Calculated properties

Within r2SCAN+rVV10, NaYbS$_2$ (sodium ytterbium sulfide) [R$\bar{3}$m] is found to have a formation enthalpy of -1.93 eV/atom.
The (1 1 2) face of ZrWSi (zirconium tungsten silicide) [Pnma] was studied in r²SCAN, where its workfunction equals 4.21 eV.
AgCd$_2$AlTe$_4$ (silver cadmium aluminum telluride) [I$\bar{4}$2m] was studied in HSE, where its calculated smallest direct band-gap energy E$_g$,dir equals 1.82 eV and its calculated energy gap including spin-orbit interaction equals 1.58 eV.
Within r²SCAN, MnIr5 [P2/m] is found to have a net spin moment of 0.00 μB/atom.
The (102) surface of stannite Cu2HgSiTe4 [I-42m] was studied in r²SCAN, where its E$_{surf}$ equals 0.35 J m⁻².
Within r2SCAN+rVV10, the (10$\bar{1}$1) face of Li$_4$TaNb$_3$O$_{12}$ (lithium tantalum niobium oxide) [R3] is found to have an E$_{surf}$ of 1.38 J m⁻².
Within r²SCAN, Lu$_3$Fe$_7$Co$_2$ intermetallic [R$\bar{3}$m] is found to have a crystal density of 9.62 g/cm³, an energy relative to competing phases of 44 meV atom⁻¹, a crystal binding energy relative to isolated atoms of 4.69 eV/atom and an electronic DOS g(E$_F$) of 0.52 per eV per atom.
Within r²SCAN, the (21-31) surface of Pd12Au6Sn [R-3] is found to have an E$_{surf}$ of 1.42 J m⁻².